{"compound": "V3Mo5", "space_group": "P4/mmm", "method": "r2SCAN+rVV10+SOC", "calculated E_gap [eV]": 0.00}
{"compound": "Pb2CdS2Se", "space_group": "P-3m1", "system": "at 3 GPa", "method": "HSE12s", "calculated E_gap [eV]": 0.99}
{"compound": "AlVO4 (aluminum vanadate)", "space_group": "Fd-3m", "method": "DD-RSH-CAM", "calculated E_gap [eV]": 6.16}
{"compound": "MgScIrSn", "space_group": "F-43m", "method": "DFT (r2SCAN)", "calculated E_gap [eV]": 0.84}
{"compound": "ZnAlAsSe", "space_group": "R3m", "method": "r2SCAN-L", "calculated E_gap [eV]": 1.79}
{"compound": "RbCdTlCl6", "space_group": "P312", "method": "evGW@r2SCAN", "calculated E_gap [eV]": 5.74}
{"compound": "Co2CuAl5", "space_group": "Pm", "method": "DFT (PBEsol)", "calculated E_gap [eV]": 0.00}
{"compound": "ordered Cs0.5K0.5MgSb0.5As0.5", "space_group": "Imm2", "method": "DFT (r2SCAN)", "calculated E_gap [eV]": 1.52}
{"compound": "ZrIrCu", "space_group": "Cmcm", "method": "hybrid DFT (HSE06)", "calculated E_gap [eV]": 0.00}
{"compound": "NbWGe", "space_group": "P-62m", "method": "hybrid DFT (HSE06)", "calculated E_gap [eV]": 0.00}
{"compound": "Zr6PdIn", "space_group": "Pm-3", "method": "DFT-LDA", "calculated E_gap [eV]": 0.00}
{"compound": "Heusler TiCo2Sn", "space_group": "Fm-3m", "method": "HSE12", "remark": "doubtful", "calculated E_gap [eV]": 0.00}